| crystal | system | theory | remark | integrated IR absorption intensity per cell, polarised along the surface normal [km/mol] |
|---|---|---|---|---|
| otherwise clean Si(001)-2×1 | band of the Ge-H stretch of GeH bonded to three Si (one mode per cell) at the reacting site before the step Cl* + H* → HCl(g) (at the two atoms of one dimer (Si-Cl and Ge-H)), 2.4 nm² cell | DFT-PBEsol | not checked against measurements | 14 |
| α-cristobalite SiO2(101) with 4.9 single silanols per nm² | band of the antisymmetric deformation of CH3 bonded to N (mixed with the antisymmetric deformation of CH3 bonded to C; 4 modes per cell) at the reacting site after the step O-H* + Mo(NtBu)2(NMe2)2 → O-Mo(NtBu)2(NMe2)* + HNMe2, 1.6 nm² cell | rev-vdW-DF2 | not checked against measurements; the product may have lower forms | 7.4 |